First-principles data

slab model of the monoclinic Hf₀.₅Zr₀.₅O₂ (1̄01) surface (P21/c, free-standing, 16 cation layers), layered order with Hf and Zr each on every other plane, no surface passivation; r2SCAN+rVV10 (remark: this method missed its lab check); relative change in interlayer spacing from the bulk value for cation layers 1 and 2 (layer 1 at the surface, mean of the two faces): -9.6 %; relative change in interlayer spacing from the bulk value for cation layers 2 and 3 (layer 1 at the surface, mean of the two faces): -1.7 %; relative change in interlayer spacing from the bulk value for cation layers 3 and 4 (layer 1 at the surface, mean of the two faces): 1.1 %; relative change in interlayer spacing from the bulk value for cation layers 4 and 5 (layer 1 at the surface, mean of the two faces): -0.8 %; relative change in interlayer spacing from the bulk value for cation layers 5 and 6 (layer 1 at the surface, mean of the two faces): -0.2 %; relative change in interlayer spacing from the bulk value for cation layers 6 and 7 (layer 1 at the surface, mean of the two faces): 0.1 %
free-standing (100) slab of polar orthorhombic (Pca21) ZrO₂ with 6 cation layers, polar axis: c, surface substitution: O by NH, 1 per face, cell area: 26 Å²; r2SCAN+rVV10 (remark: not checked against measurements); relative change in interlayer spacing from the bulk value for cation layers 1 and 2 (layer 1 at the surface, mean of the two faces): 0.0 %; relative change in interlayer spacing from the bulk value for cation layers 2 and 3 (layer 1 at the surface, mean of the two faces): 0.8 %; relative change in interlayer spacing from the bulk value for cation layers 3 and 4 (layer 1 at the surface, mean of the two faces): 0.7 %
a free-standing (011) film of 8 cation layers cut from polar orthorhombic (Pca21) HfO2, polar axis c, with 4 H2O taken up on each face and 1 × (H⁺ taken off on the positive face and H⁺ added on the negative face) per 37 Å² cell; r2SCAN+rVV10 (remark: not checked against measurements); cation layer 1–2 spacing change vs. bulk (layer 1 at the positive polar face): -6.9 %; cation layer 2–3 spacing change vs. bulk (layer 1 at the positive polar face): 3.3 %; cation layer 3–4 spacing change vs. bulk (layer 1 at the positive polar face): -1.1 %; cation layer 4–5 spacing change vs. bulk (layer 1 at the positive polar face): 0.5 %; cation layer 5–6 spacing change vs. bulk (layer 1 at the positive polar face): -0.2 %; cation layer 6–7 spacing change vs. bulk (layer 1 at the positive polar face): 0.7 %